[DFT-LDA] bilayer of α-In2Se3-type Al2Te3 (fourfold side down) sliding from AbBcA BcCaB to AbBcA CaAbC stacking, stacking order: bottom → top, anions: uppercase (remark: not checked against measurements): lattice parameter fixed to that of the isolated monolayer = 4.035 Å
[DFT-LDA] a 5-layer stack of MoSe2 in AbA CaC BcB CaC AbA stacking, sites lettered from the bottom, anions in capitals (remark: not checked against measurements): lattice parameter fixed to that of the isolated monolayer = 3.244 Å, electrostatic potential jump from the vacuum below to the vacuum above = 0.0 mV, out-of-plane 2D polarization (positive upward) = 0.000 pC/m
[rev-vdW-DF2] a bilayer of HfSSe (Se-Hf-S from the bottom) on HfSSe (S-Hf-Se from the bottom) sliding from AbC AbC to AbC BcA stacking, sites lettered from the bottom, anions in capitals (remark: not checked against measurements): lattice parameter fixed to that of the isolated monolayer = 3.675 Å
[optB86b-vdW] ZrSSe over ZrS₂ (S, Zr and Se planes from the bottom up) under AbC AcB-to-AbC BaC sliding, stacking sequence read from the bottom up, capital letters denote anions, lattice-matched by strain (remark: not checked against measurements): lattice parameter a = 3.680 Å, change in the electrostatic potential rise from the vacuum below to the vacuum above = -68.0 mV, switchable 2D polarization (half the absolute change in out-of-plane dipole moment per unit area) = 0.301 pC/m
[r²SCAN+rVV10] PtSSe (S-Pt-Se from the bottom) on HfS₂ bilayer sliding from AbC AbC to AbC BcA stacking, stacking sequence read from the bottom up, capital letters denote anions, lattice-matched by strain (remark: not checked against measurements): lattice parameter a = 3.617 Å, equibiaxial strain in the HfS₂ layer = -0.29 %, biaxial strain in the PtSSe layer (S-Pt-Se from the bottom) = 0.28 %, absolute electrostatic potential step across an isolated PtSSe layer on this lattice = 0.737 V, change in the electrostatic potential rise from the vacuum below to the vacuum above = 91.0 mV, switchable 2D polarization (half the absolute change in out-of-plane dipole moment per unit area) = 0.403 pC/m
[r²SCAN+rVV10] single CuInP₂S₆-type layer of CuLaP₂Se₆, dipole-up state, relaxation started from a polar geometry (remark: another form is lower than the polar one): lattice parameter a = 6.601 Å
[optB86b-vdW] bilayer AlTe (GaSe-type, parallel) under interlayer sliding AbbA BccB → AbbA CaaC, stacking order: bottom → top, anions: uppercase (remark: not checked against measurements): lattice parameter fixed to that of the isolated monolayer = 4.080 Å, change in the electrostatic potential rise from the vacuum below to the vacuum above = 50.9 mV, switchable 2D polarization (half the absolute change in out-of-plane dipole moment per unit area) = 0.225 pC/m, 2D elastic stiffness constant C11 of the monolayer = 60.4 N/m, 2D elastic stiffness constant C12 of the monolayer = 14.3 N/m